Computed values

crystal	symmetry	case	method	remark	ΔEf [eV/atom]	experiment
CdSnO3	R32	-	SevenNet-0 (machine-learned potential)	-	-1.43	-
AlBNP	P-6m2	-	LDA	-	-0.60	-
HfNbV2O8	C2/m	-	RPBE	doubtful: it includes the strain energy of another functional's geometry	-2.55	-
LaInSb	I41md	-	LDA	doubtful: it includes the strain energy of another functional's geometry	-0.59	-
La2CoIn8	P4/mmm	-	AM05	doubtful: it includes the strain energy of another functional's geometry	-0.39	-
BiP6	C2/m	-	MACE-MPA-0 (machine-learned potential)	-	0.16	-
NbWMo2S8	Pmm2	-	PBE+D3(BJ)	-	-1.03	-
InS	P63/mmc	initial space group P63/mmc	PBE+D3(BJ)	-	-0.59	InS (Pnnm): formation enthalpy -133.9 kJ/mol, or -0.6939 eV/atom (298 K)
CdSe	Fm-3m	-	GGA-PBEsol	-	-0.48	CdSe (P63mc): formation enthalpy -0.707 eV/atom (300 K)
ordered GaAs0.25Sb0.75	P-43m	-	GGA-PBEsol	-	-0.15	-
Zr3In2Ga3	P-6m2	-	LDA	-	-0.35	-
GaBP2	P-4m2	-	r²SCAN	-	-0.27	-
Pb2ZrSnO6	I4/m	-	GGA-PBE	-	-1.94	-
ordered Hf0.75Zr0.25N	Imm2	-	PET-OMat-S (machine-learned potential)	-	-1.77	-
HfSnTe4	Imma	-	LAK	doubtful: it includes the strain energy of another functional's geometry	-0.37	-
NbMnPb	P-62m	-	LAK	doubtful: it includes the strain energy of another functional's geometry	0.47	-